First-principles data

DFT (PBEsol) gives ZnCd5S2Te4 (P3m1) a calculated smallest valence-to-conduction band gap at the same k-point of 0.157 eV.

EV93 predicts that tetragonal silicon disulfide (-3% strain applied along the [001] axis) has a calculated smallest valence-to-conduction band gap at the same k-point of 3.745 eV.

hybrid DFT (HSE06) predicts that Ga2B4N3P3 (C222) (same cell size and shape as Al2B4N3P3) has a calculated smallest valence-to-conduction band gap at the same k-point of 1.376 eV.

DD-RSH-CAM predicts that Rb2Sc2F4Br3Cl (I4mm) (-4.5% biaxial strain in the (001) plane) has a calculated smallest valence-to-conduction band gap at the same k-point of 7.716 eV.

hybrid DFT (HSE06) gives Cd6SSe2Te3 (Pm) a calculated smallest valence-to-conduction band gap at the same k-point of 1.287 eV.

TASK gives K3H2F (Immm) (under an applied pressure of 1.5 GPa) a calculated smallest valence-to-conduction band gap at the same k-point of 6.763 eV.

hybrid DFT (HSE06) predicts that In3GaSbAs3 (Amm2) (biaxially strained by +1.2% in the (100) plane) has a calculated smallest valence-to-conduction band gap at the same k-point of 0.233 eV, a strain energy per atom of 3.707 meV/atom and a mean in-plane stress σ∥ (positive = tensile) of 1.769 GPa.

rVV10 predicts that Hf4TiS6Se4 (P3m1) (-1% strain applied along the [1-100] axis) has a calculated smallest valence-to-conduction band gap at the same k-point of 0.320 eV.

hybrid DFT (HSE06) gives Zn3Zr2TiN6 (C2/m) a calculated smallest valence-to-conduction band gap at the same k-point of 2.400 eV.

DFT (PBEsol) gives Pb2Ti3O8 (C2/m) (biaxially strained by +1% in the (010) plane) a calculated smallest valence-to-conduction band gap at the same k-point of 1.766 eV.

r2SCAN0 gives InGaZnO4 (R3m) a calculated smallest valence-to-conduction band gap at the same k-point of 4.016 eV. Experimentally, InGaZnO4 (R-3m) has a band gap of 3.5 eV (single crystal).

revPBE0 predicts that KBeSb (P63/mmc) has a calculated smallest valence-to-conduction band gap at the same k-point of 2.609 eV.